{"compound": "chromium metal (Cr)", "space_group": "Im-3m, cubic", "experiment": "band gap = 0 eV (bcc, a metal, no gap)", "method": "LAK", "calculated E_gap [eV]": 0.00}
{"compound": "B3 aluminum antimonide", "system": "+2.4% biaxial strain in the (111) plane, other dimensions held", "experiment": "unstrained AlSb (F-43m): band gap = 1.6 eV (300 K)", "method": "HSE06@PBE", "calculated E_gap [eV]": 1.44}
{"compound": "WRu3O8", "space_group": "P2/m, monoclinic", "method": "DFT-r2SCAN", "calculated E_gap [eV]": 0.00}
{"compound": "W3Ni2Al4", "space_group": "C222, orthorhombic", "system": "at 5 GPa", "method": "DFT-PBE", "calculated E_gap [eV]": 0.00}